* hydroxylated α-cristobalite SiO₂(101) (single silanols, 4.9 OH/nm²), C atom (bonded to 3 H and C; 2.3 Å above the adsorbate-free surface's top heavy atom) of intact adsorbed GaEt3, at a coverage of 0.61/nm²: HSE06 ΔSCF on r2SCAN+rVV10 geometries (remark: not checked against measurements) C 1s core-level shift with respect to C bound to 3 H and one C in gas-phase triethylgallium -0.32 eV